Simulation summary

Compound, Symmetry, Case, Method, Remark, Result
tetragonal FeTe, P4/nmm, "neutral Fe-on-Te antisite, 32-atom cell", rVV10, -, density of electronic states g(E) within roughly 0.4 eV on either side of the Fermi level 0.717 states/eV per atom; electron spin polarization in an energy window around E_F 12.13 %; cell spin magnetic moment 35.38 Bohr magnetons; highest spin moment of any atom 2.942 Bohr magnetons
H6 Pr1 Y1, "P4/mmm, No. 123", -, PBEsol+U, doubtful, density of electronic states g(E) within roughly 0.4 eV on either side of the Fermi level 0.354 states/eV per atom; electron spin polarization in an energy window around E_F 87.35 %
C3 Mo2 N3 Nb1 Ta2 W1, "Cm, No. 8", -, PBEsol, -, density of electronic states g(E) within roughly 0.4 eV on either side of the Fermi level 0.274 states/eV per atom; ΔH_mix relative to Ta2WNb3C3N3 (P31m) and Ta2WMo3C3N3 (P31m) -16.52 meV per atom
RuNiAl4, R-3m, "Pd substituting for Ru, 1 in 4", LDA (VWN), -, density of electronic states g(E) within roughly 0.4 eV on either side of the Fermi level 0.471 states/eV per atom
ruthenium oxide, "I41/amd, No. 141", "Sb_Ru center, 25% Sb", PBE, -, density of electronic states g(E) within roughly 0.4 eV on either side of the Fermi level 0.579 states/eV per atom
C2 Si1 Ta1, "P-4m2, No. 115", -, PBEsol, -, density of electronic states g(E) within roughly 0.4 eV on either side of the Fermi level 0.506 states/eV per atom
B1 Ga3 P3 Sb1, "Pmm2, No. 25", "Si_P center (site 3 of 3), 1 in 12", PBEsol+D3(BJ), -, density of electronic states g(E) within roughly 0.4 eV on either side of the Fermi level 0.083 states/eV per atom
1T-CrTe2, P-3m1, "Br substituting for Te, 1 in 18", LDA, -, density of electronic states g(E) within roughly 0.4 eV on either side of the Fermi level 0.502 states/eV per atom; electron spin polarization in an energy window around E_F 47.42 %; cell spin magnetic moment 22.4 Bohr magnetons; highest spin moment of any atom 3.198 Bohr magnetons
Al4 W1, "P1, No. 1", "W_Al[0] center (site 6 of 7), 30-atom cell", r2SCAN, -, density of electronic states g(E) within roughly 0.4 eV on either side of the Fermi level 0.286 states/eV per atom
MgAu2PbSn2, R3m, "Bi substituting for Pb, 1 in 4", PBE, -, density of electronic states g(E) within roughly 0.4 eV on either side of the Fermi level 0.378 states/eV per atom
CaCu5-type LaCu5, P6/mmm, -, PBE, -, density of electronic states g(E) within roughly 0.4 eV on either side of the Fermi level 0.619 states/eV per atom
PtCdGa, F-43m, -, PBE, -, density of electronic states g(E) within roughly 0.4 eV on either side of the Fermi level 0.412 states/eV per atom
Co2 Mn1, "P-3m1, No. 164", "Ni_Mn center, 1 in 9", LDA, -, density of electronic states g(E) within roughly 0.4 eV on either side of the Fermi level 1.538 states/eV per atom
orthorhombic dinickel silicide, -, -, vdW-DF-cx, -, density of electronic states g(E) within roughly 0.4 eV on either side of the Fermi level 0.421 states/eV per atom
BFN, "P4/mmm, No. 123", "Pb_Ba center, 1 in 6", PBEsol, not the ground state, density of electronic states g(E) within roughly 0.4 eV on either side of the Fermi level 0.234 states/eV per atom; electron spin polarization in an energy window around E_F -37.55 %; cell spin magnetic moment 11.65 Bohr magnetons; highest spin moment of any atom 3.159 Bohr magnetons
niobium disulphide, "Cm, No. 8", -, PBE+D3(BJ), doubtful, density of electronic states g(E) within roughly 0.4 eV on either side of the Fermi level 0.683 states/eV per atom